Calculated properties

formula	space group	case	method	remark	result	lab value
Ti2MoAl	Fm-3m	neutral Mo_{Ti} center, supercell size: 32 atoms	DFT (LDA)	-	DOS within ~0.4 eV of E_F 0.672 states/eV per atom	-
SnSeS	-	sheet	DFT-PBEsol	doubtful: the cell and its end members may not have kept one structure	mixing energy relative to isostructural SnSe2 and SnS2 sheets 3.807 meV per atom	-
Pb6SnSe7	I4/mmm	neutral Pb interstitial, 28-atom cell, from the pure elements	PET-OMAD-S (machine-learned potential)	-	formation energy E_f 2.36 eV	-
Sn3SiGe8	P31m	-	GFN1-xTB (tight binding)	-	v_L (polycrystal) 4.410 km s⁻¹; transverse acoustic velocity v_T in polycrystalline form 2.236 km s⁻¹; elastic Debye temperature θ_D 252.1 K	-
tetragonal zircon BiVO4	I41/amd	(110) surface, 10.5 Å film	DFT-PBEsol	doubtful: it includes the strain energy of another functional's geometry	surface energy σ 0.54 J/m^2	-
WSTe	R3m	-	optB86b-vdW	-	mean atomic volume 21.2 Å3/atom	-
Bi2O2Te	I4/mmm	(101) face, 7.6-Å-thick slab	DFT-PBEsol	-	surface energy σ 0.50 J/m^2	-
InAl2P3	P3m1	(11-20) face, 8.0-Å-thick slab	PET-OMat-S+D3(BJ) (machine-learned potential)	-	surface energy σ 0.97 J/m^2	-
orthorhombic NaBF4	-	(001) face, 6.9-Å-thick slab	DFT-PBEsol	doubtful: it includes the strain energy of another functional's geometry	surface energy σ 0.12 J/m^2	-
ZrGeO4	I-4m2	(100) face, 3.9-Å-thick slab	DFT-PBE	-	mean nearest-neighbour distance 1.880 angstrom; geometric slab thickness excluding atomic radii 3.087 angstrom; shortest nearest-neighbor distance 1.817 angstrom	-
In4TeSeS2	Cm	-	r2SCAN+D3(BJ)	-	enthalpy of formation -0.63 eV atom⁻¹	-
TiSnS2Te2	P3m1	-	DFT-PBE	-	DOS within ~0.4 eV of E_F 0.422 states/eV per atom	-
Al2MnCu	P4/mmm	(110) face, 4.0-Å-thick slab	PET-OMat-S (machine-learned potential)	-	surface energy σ 1.47 J/m^2	-
SnSiGe2	Cm	-	DFT-r2SCAN	-	DOS within ~0.4 eV of E_F 0.056 states/eV per atom	-
In5Al3P2Sb6	Pm	neutral F_{i} center, pure-element reservoirs, 32-atom supercell	r2SCAN+D4	doubtful: it includes the strain energy of another functional's geometry	formation energy E_f -2.89 eV	-
CuAgAl2S4	I-4	-	DFT-HSE06	-	calculated E_gap 2.93 eV	-
Bi3Se4	R-3m	-	r2SCAN+D4	-	DOS within ~0.2 eV of E_F 0.371 states/eV per atom	-
bcc Fe	-	(001) face, 14.2-Å-thick slab	DFT-PBE	-	surface energy σ 2.58 J/m^2	Fe (Im-3m): mean surface energy = 2 J/m²
WMoS2Se2	Cm	2D form, 2-layer	PBE+D3(BJ)	-	cleaving energy 0.55 J/m^2	-
LaY3O6	P3m1	neutral V_{Y} center (site 2 of 3), pure-element reservoirs, 30-atom supercell	DFT-r2SCAN	-	formation energy E_f 14.10 eV	-
Ag3Pd	Pm-3m	(111) face, 11.8-Å-thick slab	RPBE	doubtful: it includes the strain energy of another functional's geometry	surface energy σ 0.75 J/m^2	-
MgScAlO4	R3m	Zn_{Al} center, 1/4 substitution	DFT-HSE06	-	calculated largest eigenvalue gap in the neighborhood of the Fermi level 4.630 eV; calculated gap between the highest occupied and lowest unoccupied levels 0.333 eV; total magnetic moment per cell 1 μ_B; max. atomic spin moment m_s 0.329 μ_B	-
Hf3TiC2N2	P4mm	F_{N} center (next to 2 Hf and 4 Ti), 1/8 substitution	AM05	-	DOS within ~0.4 eV of E_F 0.254 states/eV per atom	-
PtAl	P4/mmm	(110) face, 13.7-Å-thick slab	AM05	-	DOS within ~0.2 eV of E_F 0.333 states/eV per atom	-
In2Te3	R-3m	2D form, 2-layer	PBE+D3(BJ)	-	DOS within ~0.2 eV of E_F 0.339 states/eV per atom	-
In2Ga	Fmmm	(010) face, 11.9-Å-thick slab	PW91	doubtful	DOS within ~0.2 eV of E_F 0.482 states/eV per atom	-
W2GeSi3	Amm2	(010) face, 4.6-Å-thick slab	DFT-PBEsol	-	surface energy σ 2.29 J/m^2	-
GaAlN2	P3m1	neutral Al interstitial, 36-atom cell	DFT-PBE	-	largest displacement of a host atom 1.171 angstrom	-
Mg3SSeTe	P3m1	neutral Mg vacancy (next to 1 Se and 3 Te), 54-atom cell, from the pure elements	WC	doubtful: it includes the strain energy of another functional's geometry	formation energy E_f 3.26 eV	-
TiWNi4	C2/m	-	PET-OMat-S (machine-learned potential)	-	G_VRH 77.08 GPa; modulus of elasticity (Hill average) 205.3 GPa	-
MoAs2	C2/m	(100) face, 11.8-Å-thick slab	DFT-PBEsol	-	surface energy σ 1.34 J/m^2	-
Be2Zn6S6TeSe	Pm	Bi_{S} center (site 4 of 6), 1/12 substitution	DFT-PBEsol	-	substitution energy 3.51 eV	-